Simulation summary

Ni2Lu Laves phase
functional: PBEsol
density of states within about 0.2 eV of the Fermi energy: 0.615 states/eV per atom

monoclinic Mg2SrBa3Si4O14 (Cm), +2% uniaxial strain parallel to [010]
functional: r²SCAN
elastic strain energy: 2.249 meV atom⁻¹
σ_uniaxial (tensile > 0): 2.607 GPa

Hg2SnGeP4 (I-4)
functional: HSE06
computed band gap Eg: 0.64 eV

SrPdPt2O6 (Cmmm)
functional: r²SCAN
average volume per atom: 12.4 Å³/atom

Ti6CrCo5 (Cmmm)
functional: MACE-MPA-0 (machine-learned potential)
G_VRH: 57.52 GPa
E_VRH: 155.3 GPa
ν_VRH: 0.350
longitudinal sound speed in the polycrystalline material: 6.129 km/s
aggregate shear-wave velocity VS: 2.947 km/s
Debye characteristic temperature from elastic data: 416.9 K

HgMg2Zn2SeTe4 (Cm), +1% biaxial strain in the (010) plane
functional: HSE06
computed minimum direct band gap: 1.060 eV

orthorhombic ordered BaZn0.5Mg0.5 (Imm2), cell parameters taken from Ba2ZnAl
functional: HSE06
computed band gap Eg: 0.00 eV

orthorhombic Ta3B4 (Immm), [100], [001] shear strain component = +3%
functional: r²SCAN
average nearest-neighbor distance ⟨dNN⟩: 2.054 Å
d_min(B–first shell): 1.799 Å
largest B–ligand distance in the first coordination shell: 1.876 Å

tetragonal Cu2YO4 (I41/a), (001) biaxial strain, ε∥ = +3%, ε⊥ = 0
functional: r²SCAN
remark: doubtful: the average over energy may be far from the value at the Fermi level itself, and can even change the other way
density of states within about 0.4 eV of the Fermi energy: 0.234 states/eV per atom

tetragonal Bi2SnSe2Te2 (I-4m2)
functional: PBEsol
ΔEf: -0.19 eV/atom

tetragonal SnCdBeO4 (P-421m)
functional: PBEsol
direction-averaged hole mass mh (harmonic mean): 0.524 m_e
ΔE vs. I-4 order: 123.6 meV atom⁻¹

monoclinic InSbCl6 (C2/m)
functional: r²SCAN
mass density: 3.174 g/cm³
average nearest-neighbor distance ⟨dNN⟩: 2.548 Å
unit-cell parameter a: 11.72 Å
length of lattice vector b: 7.262 Å
c lattice constant: 6.707 Å
angle β between the conventional lattice vectors a and c: 124.5 deg

monoclinic Mo12AlTi (P2/m)
functional: EAM (force field)
average volume per atom: 15.9 Å³/atom

monoclinic SnHgS (P21/m)
functional: HSE06
computed band gap Eg: 0.00 eV

orthorhombic PdPt2Fe3Mn2 (Pmm2)
functional: HSE06
remark: not the ground state
computed band gap Eg: 0.00 eV

Co2CuAl4 (I4/mmm)
functional: EAM (force field)
frequency of the lowest Γ-point optical mode (negative values denote imaginary frequencies): 85.36 1/cm

monoclinic Rh5CrV2 (Cm)
functional: OFR2
remark: doubtful
net magnetic moment μ: 0.14 μ_B/atom

CaYPTe (R3m)
functional: HSE06+SOC
computed minimum direct band gap: 2.097 eV

Hf3ZrS8 (R-3m)
functional: rev-vdW-DF2
computed minimum direct band gap: 0.829 eV

BaCoRhP2 (I-4m2)
functional: PBEsol
average volume per atom: 18.1 Å³/atom

monoclinic C6H8N2O2Se (P21/c)
functional: rVV10
incompressibility: 17 GPa

tetragonal AgMn2Hf3 (P4/mmm)
functional: PBEsol
unit-cell parameter a: 3.119 Å
c lattice constant: 10.21 Å
mass density: 12.59 g/cm³
average nearest-neighbor distance ⟨dNN⟩: 2.716 Å

orthorhombic Ni2Pt2CoRu3 (Pmmm)
functional: TM
net magnetic moment μ: 0.46 μ_B/atom

monoclinic Au4Mo (C2/m), -1% biaxial strain parallel to (010)
functional: PBEsol
unit-cell parameter a: 8.923 Å
length of lattice vector b: 4.149 Å
c lattice constant: 6.296 Å
mass density: 17.71 g/cm³
average nearest-neighbor distance ⟨dNN⟩: 2.806 Å
d_min(Mo–first shell): 2.808 Å

Ba4Sr6PdRh (Pmmm)
functional: MACE-MPA-0 (machine-learned potential)
frequency of the lowest Γ-point optical mode (negative values denote imaginary frequencies): 16.60 1/cm

TaNbCo4 (P63mc), no spin
functional: PBEsol
unit-cell parameter a: 4.695 Å
mass density: 11.58 g/cm³
average nearest-neighbor distance ⟨dNN⟩: 2.470 Å

BaSrLaFeO6 (F-43m)
functional: HSE06
remark: not the ground state
net magnetic moment μ: 0.30 μ_B/atom

monoclinic tellurium dioxide (C2/c), [100], [010] shear strain component = +4.5%
functional: r2SCAN+D3(BJ)
direction-averaged hole mass mh (harmonic mean): 0.985 m_e
elastic strain energy: 1.753 meV atom⁻¹
shearing stress: 0.799 GPa

trigonal Sn3Hf2S2Se8 (P3m1)
functional: r2SCAN0
computed band gap Eg: 2.15 eV

Fe7InAl4 (P-3m1)
functional: HSE06
ΔEf: -0.07 eV/atom

tetragonal WRbCsO4 (I-4), cell parameters taken from CsRbOsO4
functional: LDA
remark: doubtful
direction-averaged hole mass mh (harmonic mean): 4.359 m_e

monoclinic Al4GaSc3N8 (Cm), (010) biaxial strain, ε∥ = +2%, ε⊥ = 0
functional: MS-B86bl
computed minimum direct band gap: 3.319 eV